Calculated properties

Q: What does r²SCAN, for the best-conducting or the mean polarisation give for Ca₁₁Bi₂O₁₁ (space group I4/mmm, no. 139)?
A: The lowest plasmon energy (best-conducting or mean polarization) is 2.63 eV.

Task: estimate the r²SCAN, for the best-conducting or the mean polarisation result for Li₅Tl₂ (space group R3̄m, no. 166) (remark: above a zero of ε1 at 2.78 eV that is too damped to count).
Answer: lowest plasmon energy (best-conducting or mean polarization) 10.36 eV

Q: What does r²SCAN, for the best-conducting or the mean polarisation give for Y₃N₂ (space group Pnma, no. 62) (remark: above a zero of ε1 at 2.22 eV that is too damped to count)?
A: The lowest plasmon energy (best-conducting or mean polarization) is 12.42 eV.

Task: estimate the r²SCAN, for the best-conducting or the mean polarisation result for NaTlBi4 (space group Pmmm).
Answer: lowest plasmon energy (best-conducting or mean polarization) 11.88 eV

Q: What does r²SCAN, for the best-conducting or the mean polarisation give for LuC (space group Fm3̄m, no. 225) (wavelength: 633, thickness: 10)?
A: The lowest plasmon energy (best-conducting or mean polarization) is 3.11 eV.

Task: estimate the r²SCAN, for the best-conducting or the mean polarisation result for Mg7Si2B10 (space group Pmn21) (remark: above a zero of ε1 at 4.93 eV that is too damped to count).
Answer: lowest plasmon energy (best-conducting or mean polarization) 18.89 eV

Task: estimate the r²SCAN, for the best-conducting or the mean polarisation result for Li₅Mg₅Ga₂ (space group C2/m, no. 12).
Answer: lowest plasmon energy (best-conducting or mean polarization) 11.34 eV

Task: estimate the r²SCAN, for the best-conducting or the mean polarisation result for CuZnSe₂ (space group I4̄2d, no. 122).
Answer: lowest plasmon energy (best-conducting or mean polarization) 1.94 eV

Task: estimate the r²SCAN, for the best-conducting or the mean polarisation result for Mg₅In₂Ga (space group I4/mcm, no. 140).
Answer: lowest plasmon energy (best-conducting or mean polarization) 12.10 eV

Q: What does r²SCAN, for the best-conducting or the mean polarisation give for rock-salt hafnium nitride (space group Fm3̄m, no. 225)?
A: The lowest plasmon energy (best-conducting or mean polarization) is 3.55 eV.

Q: What does PBEsol, for the best-conducting or the mean polarisation give for Sc₂SbBr₂ (space group P3̄m1, no. 164) (wavelength: 555, thickness: 200) (remark: above a zero of ε1 at 1.04 eV that is too damped to count)?
A: The lowest plasmon energy (best-conducting or mean polarization) is 10.14 eV.

Q: What does r²SCAN, for the best-conducting or the mean polarisation give for Li2TlAl (space group F-43m) (remark: above a zero of ε1 at 0.48 eV that is too damped to count)?
A: The lowest plasmon energy (best-conducting or mean polarization) is 11.77 eV.

Task: estimate the r²SCAN, for the best-conducting or the mean polarisation result for Sr3La2Te10 (space group I4/mmm).
Answer: lowest plasmon energy (best-conducting or mean polarization) 2.39 eV

Task: estimate the r²SCAN, for the best-conducting or the mean polarisation result for Sr₅La₂Bi₂MgAlO₉ (space group Cmmm, no. 65).
Answer: lowest plasmon energy (best-conducting or mean polarization) 2.06 eV

Q: What does PBEsol, for the best-conducting or the mean polarisation give for TiW₂O₆F₃ (space group P3m1, no. 156) (wavelength: 555, thickness: 200)?
A: The lowest plasmon energy (best-conducting or mean polarization) is 1.41 eV.

Task: estimate the r²SCAN, for the best-conducting or the mean polarisation result for CoCu₆Ga₃ (space group P4/mmm, no. 123) (remark: above a zero of ε1 at 4.57 eV that is too damped to count).
Answer: lowest plasmon energy (best-conducting or mean polarization) 15.26 eV

Q: What does r²SCAN+rVV10, for the best-conducting or the mean polarisation give for LiHf₄Te₈ (space group C2/m, no. 12)?
A: The lowest plasmon energy (best-conducting or mean polarization) is 0.72 eV.

Q: What does r²SCAN+rVV10, for the best-conducting or the mean polarisation give for LuCu (space group Pnma) (remark: above a zero of ε1 at 3.77 eV that is too damped to count)?
A: The lowest plasmon energy (best-conducting or mean polarization) is 13.92 eV.

Task: estimate the r²SCAN, for the best-conducting or the mean polarisation result for Mg₅Ga₃ (space group I4/mcm, no. 140).
Answer: lowest plasmon energy (best-conducting or mean polarization) 13.03 eV

Q: What does r²SCAN, for the best-conducting or the mean polarisation give for Rb12BaSn5I12 (space group P3m1) (wavelength: 555, thickness: 200)?
A: The lowest plasmon energy (best-conducting or mean polarization) is 2.33 eV.

Task: estimate the r²SCAN, for the best-conducting or the mean polarisation result for LaIr3B2 (space group P6/mmm) (remark: above a zero of ε1 at 1.35 eV that is too damped to count).
Answer: lowest plasmon energy (best-conducting or mean polarization) 13.45 eV

Task: estimate the r²SCAN, for the best-conducting or the mean polarisation result for Ac₂O₂Te₅ (space group Cmcm, no. 63).
Answer: lowest plasmon energy (best-conducting or mean polarization) 4.24 eV

Task: estimate the r²SCAN, for the best-conducting or the mean polarisation result for Mg₃Zr₁₂N₁₆ (space group R3̄m, no. 166).
Answer: lowest plasmon energy (best-conducting or mean polarization) 0.77 eV

Task: estimate the r²SCAN, for the best-conducting or the mean polarisation result for MgPd₅S (space group P4/mmm, no. 123) (remark: above a zero of ε1 at 0.52 eV that is too damped to count).
Answer: lowest plasmon energy (best-conducting or mean polarization) 17.35 eV

Q: What does r²SCAN, for the best-conducting or the mean polarisation give for Sr2LaBiAlO4 (space group P4/nmm)?
A: The lowest plasmon energy (best-conducting or mean polarization) is 2.04 eV.

Q: What does r²SCAN, for the best-conducting or the mean polarisation give for Au₂Al₇N₇ (space group P3m1, no. 156) (remark: above a zero of ε1 at 0.56 eV that is too damped to count)?
A: The lowest plasmon energy (best-conducting or mean polarization) is 1.34 eV.

Q: What does r²SCAN, for the best-conducting or the mean polarisation give for tantalum triselenide (TaSe₃) (space group P2₁/m, no. 11) (wavelength: 633, thickness: 10) (remark: above a zero of ε1 at 0.68 eV that is too damped to count)?
A: The lowest plasmon energy (best-conducting or mean polarization) is 21.28 eV.

Task: estimate the r²SCAN, for the best-conducting or the mean polarisation result for Ti₃Ta₃N₇ (space group R3, no. 146) (remark: above a zero of ε1 at 0.30 eV that is too damped to count).
Answer: lowest plasmon energy (best-conducting or mean polarization) 15.51 eV

Task: estimate the r²SCAN, for the best-conducting or the mean polarisation result for ScCu₃Al₂ (space group P6₃/mmc, no. 194) (remark: above a zero of ε1 at 2.34 eV that is too damped to count).
Answer: lowest plasmon energy (best-conducting or mean polarization) 14.90 eV

Task: estimate the r²SCAN, for the best-conducting or the mean polarisation result for BaInNb2O6 (space group Fm-3m) (wavelength: 633, thickness: 10).
Answer: lowest plasmon energy (best-conducting or mean polarization) 1.47 eV

Task: estimate the r²SCAN, for the best-conducting or the mean polarisation result for Na₅Ge₃ (space group P6₃/mcm, no. 193).
Answer: lowest plasmon energy (best-conducting or mean polarization) 10.44 eV

Q: What does r²SCAN, for the best-conducting or the mean polarisation give for GaAl₆ (space group Pbcm, no. 57)?
A: The lowest plasmon energy (best-conducting or mean polarization) is 15.13 eV.